First-principles data

r²SCAN predicts that the (0001) surface of InSn4 in P6/mmm has an E_surf of 0.4 J/m2.
r²SCAN predicts that ScAlN2(110) in Pna2_1 has an E_surf of 1.9 J/m2.
r²SCAN predicts that the (100) surface of Sr10Mg5W3Mo2O30 in I4/m has an E_surf of 1.2 J/m2.
r2SCAN+rVV10 gives Sr3Ag8TiNb3O13(010) in C2 an E_surf of 1.2 J/m2.
r2SCAN+rVV10 gives BiSb3O6(011) in P2_1 an E_surf of 0.3 J/m2.
r2SCAN+rVV10 gives the (001) surface of NaZn2AlTe4 in I-42m an E_surf of 0.4 J/m2.
r²SCAN predicts that the (100) surface of Fe8Co3Ni in P4/mmm has an E_surf of 2.6 J/m2.
r²SCAN predicts that CaGa2N2(10-10) in P-6m2 (remark: may be polar) has an E_surf of 1.4 J/m2.
r²SCAN gives Ca4GeSi(100) in Cmmm an E_surf of 0.6 J/m2.
r2SCAN+rVV10 predicts that Li3InBi2(110) in I-42d has an E_surf of 0.5 J/m2.
r2SCAN+rVV10 gives InAl3As4(103) in I-42m an E_surf of 1.1 J/m2.
r2SCAN+rVV10 gives Bi2SF4(10-11) in R-3m (remark: perhaps lowered by a distortion) an E_surf of 0.6 J/m2.
r²SCAN gives the (210) surface of CsAuSi2Br6 in Pa-3 an E_surf of 0.1 J/m2.
r²SCAN gives HgCd3In2As2S4(162) in Pmn2_1 an E_surf of 0.5 J/m2.
r²SCAN predicts that the (0001) surface of SrTaN2 in R-3m has an E_surf of 1.1 J/m2.
r²SCAN gives the (211) surface of Au2Zn3 in I4/mmm an E_surf of 0.8 J/m2.
r2SCAN+rVV10 predicts that the (001) surface of K4Pd2PoSe2S in Pmm2 (remark: may be polar) has an E_surf of 0.5 J/m2.
r²SCAN predicts that MgHf3N4(10-10) in P6_3/mmc has an E_surf of 2.0 J/m2.
r²SCAN gives Ca3AgHClF3(100) in Imm2 an E_surf of 0.6 J/m2.
r²SCAN predicts that the (010) surface of PtGeO4 in Cmmm has an E_surf of 1.3 J/m2.
r²SCAN gives Co2Be6B(11-21) in P-62m an E_surf of 1.8 J/m2.
r2SCAN+rVV10 gives NaAlSbAs3(001) in Pnma (remark: may be polar) an E_surf of 0.7 J/m2.
r²SCAN predicts that NaSc2AsS2(10-17) in R3m has an E_surf of 0.6 J/m2.
r2SCAN+rVV10 gives the (210) surface of Sn2SbO6 in P42/mnm an E_surf of 1.0 J/m2.
r2SCAN+rVV10 gives BiSiSe2(10-14) in R-3m (remark: perhaps lowered by a distortion) an E_surf of 0.3 J/m2.
r²SCAN predicts that SnGe2O6(11-22) in P-31m has an E_surf of 1.5 J/m2.
r2SCAN+rVV10 gives the (001) surface of HfSn2S4 in Pnma an E_surf of 0.3 J/m2.
r²SCAN predicts that Bi8Zr3Ti5O28(101) in P1 has an E_surf of 0.8 J/m2.
r²SCAN gives the (100) surface of Si5As2 in C2/m an E_surf of 0.9 J/m2.
r²SCAN predicts that CsVN2(010) in C2/c has an E_surf of 0.2 J/m2.
r2SCAN+rVV10 gives the (01-1) surface of Cs2Rb2Te3S3 in P1 an E_surf of 0.3 J/m2.
r²SCAN predicts that BaCu2Zn9(210) in I4_1/amd has an E_surf of 1.0 J/m2.